Calculated properties

| crystal | symmetry | theory | remark | ω_max(Γ) [1/cm] |
|---|---|---|---|---|
| TiVNbN₃ | P3m1 | PET-OMat-S (machine-learned potential) | without LO-TO splitting | 568 |
| AlH3 | R-3c | r²SCAN | without LO-TO splitting | 2060 |